{"formula": "single Cu adatom on the Cu_0.75In_0.25 surface alloy on Cu(100) (alloyed in the top layer only)", "xc": "r²SCAN+rVV10", "remark": "this method missed its lab check on metal adatoms; the adatom is metastable, as it's lower once it enters or rearranges the surface; the added element's arrangement is assumed", "adsorption energy from the free atom (negative if bound) [eV]": -3.220}